DFT results

Compound  Space group  Case  Functional  net spin moment [μ_B/atom]
Eu2Zn7Al intermetallic  P-4m2, #115  -  PBEsol  1.38
manganese vanadium selenide (MnVSe3)  P2_1/m, #11  +2.25% (001) biaxial strain  r2SCAN+rVV10  0.00